Calculated properties

Crystal, Symmetry, Theory, Layer strain when freed [%], Layer spacing in the crystal [Å], Shortest contact between layers [Å]
Cu₂SbTe₂, P6₃/mmc, r2SCAN+rVV10, -0.6, 7.76, 3.64
BiGaSe, P3m1, r2SCAN+rVV10, 0.0, 7.40, 4.03
Ta₂CSe₂, P3̄m1, r2SCAN+rVV10, 0.0, 9.05, 3.74
Bi₂TeS₂, R3m, r2SCAN+rVV10, -0.3, 9.72, 3.77
Ba₂MgPd, R3m, r2SCAN+rVV10, 0.0, 8.54, 4.85
Ba₂MgAu, R3m, r2SCAN+rVV10, 0.6, 8.38, 4.73
Ca₂Al₂Se₅, P3̄m1, r2SCAN+rVV10, 0.0, 16.67, 4.02
strontium subnitride (Sr₂N), R3̄m, r2SCAN+rVV10, 0.3, 6.96, 4.78
CoRuS₂, P4̄m2, r2SCAN+rVV10, -0.2, 4.96, 3.56
Hf2PTe2, R-3m, r2SCAN+rVV10, 0.0, 9.85, 3.98
ScCl3, R-3, r2SCAN+rVV10, 0.3, 5.86, 3.66
BiNi₂Te₂, P6₃/mmc, r2SCAN+rVV10, -0.9, 8.00, 3.69
zirconium nitride bromide (ZrNBr), Pmmn, r2SCAN+rVV10, 0.0, 8.70, 3.88
HfHTeCl, R3m, r2SCAN+rVV10, 0.0, 7.00, 3.93
Pd₂SbTe₂, P6₃/mmc, r2SCAN+rVV10, -1.1, 7.87, 3.41
GST124 (GeSb₂Te₄), R3m, r2SCAN+rVV10, -0.6, 13.98, 3.86
CoTeS, P3m1, r2SCAN+rVV10, -4.3, 5.35, 3.44